According to r²SCAN, the (010) MgHg$_{2}$S$_{3}$ surface (space group Imm2) (12.3 Å thick layer) has an ionization potential of 6.33 eV.
At the LDA level, the (110) V$_{2}$Sn surface (space group I4/mmm) (6.9 Å thick layer) shows a workfunction of 4.50 eV.
According to HSE06, the (010) NaHgSe surface (space group C2/m) (13.4 Å thick layer) has a computed E$_{g}$ of 2.49 eV.
According to PBEsol, Ti$_{2}$IrCo$_{2}$PtAl$_{2}$ (space group P$\bar{4}$m2) has a bulk elastic modulus of 203 GPa.
At the PET-OMAD-S (machine-learned potential) level, $\mathrm{Ga_{Sn}}$ (site 1 of 2) in CaRu$_{4}$Sn$_{6}$ (space group I$\bar{4}$2m) (1/18 substitution) shows a substitution energy of 0.29 eV.
According to PBEsol, the (110) RuPdGa$_{2}$ surface (space group P4/mmm) (4.3 Å thick layer) has a γ$_{surf}$ of 1.69 J m⁻².
According to PBEsol, BZrN$_{2}$Cl (space group I$\bar{4}$m2) has a cell volume per atom of 13.5 Å^3/atom.
At the rev-vdW-DF2 level, Bi$_{2}$S$_{2}$Te (space group R3m) shows a computed minimum direct band gap of 0.557 eV.
At the PET-OMAD-S (machine-learned potential) level, the (11$\bar{2}$0) TiHf$_{2}$NbC$_{4}$ surface (space group R3m) (4.8 Å thick layer) shows a γ$_{surf}$ of 3.80 J m⁻².
According to HISS, Mg4Au3In (space group R-3m) has a computed E$_{g}$ of 0.00 eV.
According to r²SCAN, NaIBr$_{2}$ (space group P6$_{3}$/mmc) has an orientationally averaged effective hole mass (harmonic average) of 1.454 m_0.
At the PBEsol level, a neutral As-on-In antisite (site 4 of 6) in In6P3AsSb2 (space group Pm) (24-atom cell) shows a net magnetic moment of the simulation cell (spin only) of 0.064 μB and a largest single-site spin moment (m$_{max}$) of 0.008 μB.
According to HSE06, MgScSe$_{2}$ (space group R3m) has a near-Fermi-level density of states (DOS, window half-width ≈ 0.4 eV) of 0.438 states/eV per atom.
At the HSE06 level, Pb2CdSnSe4 (space group R-3m) shows a cell length a of 4.257 Å and a lattice parameter c of 41.56 Å.
According to SevenNet-l3i5+D3(BJ) (machine-learned potential), Li$_{6}$Sn$_{2}$SiF$_{18}$ (space group P3) has a ΔE$_{f}$ of -2.93 eV/atom.
At the AM05 level, the (11$\bar{2}$0) Hf$_{4}$ZnAlN$_{2}$ surface (space group P$\bar{6}$m2) (8.0 Å thick layer) (remark: doubtful: it includes the strain energy of another functional's geometry) shows a γ$_{surf}$ of 2.29 J m⁻².
At the r²SCAN level, Sc$_{2}$TaNbGe$_{2}$ (space group P$\bar{4}$m2) shows a cell length a of 3.922 Å, a lattice parameter c of 7.393 Å, a calculated density of 7.431 g/cm3, a mean NN distance of 2.797 Å and a minimum nearest-neighbour distance of 2.774 Å.
According to MS1, neutral $\mathrm{Ga_{i}}$ in MgAu$_{8}$Ga$_{2}$ (space group P$\bar{1}$) (supercell size: 33 atoms, reference: pure elements) (remark: doubtful: it includes the strain energy of another functional's geometry) has an E$_{f}$ of -0.07 eV.
At the HSE06+D3(BJ) level, a two-dimensional crystal of Zr$_{3}$TaS$_{8}$ (space group R$\bar{3}$m) (thickness 1 layer) (remark: doubtful: it includes the strain energy of another functional's geometry) shows a ΔE$_{f}$ of -1.52 eV/atom.
According to PBEsol, $\mathrm{Ga_{In}}$ (site 7 of 7) in In$_{7}$P$_{2}$As$_{4}$Sb (space group Cm) (1/21 substitution) has a substitution energy of -0.14 eV.
At the revM06 level, Ba$_{3}$ZrTi$_{2}$O$_{9}$ (space group P$\bar{3}$m1) shows a computed largest spacing between adjacent energy levels near the Fermi level of 5.654 eV and a computed energy gap between occupied and unoccupied states of 5.654 eV.
At the r²SCAN+rVV10 level, Cd2OTe (space group I-42d) shows a ΔE$_{f}$ of -0.78 eV/atom.
According to r²SCAN, a neutral Cr interstitial in RbScCr2O8 (space group C2/m) (36-atom cell) has a net magnetic moment of the simulation cell (spin only) of 6 μB.
At the AM05 level, $\mathrm{Hf_{Sc}}$ in C15 ScAl$_{2}$ (1/8 substitution) (remark: doubtful: it includes the strain energy of another functional's geometry) shows a substitution energy of 0.11 eV.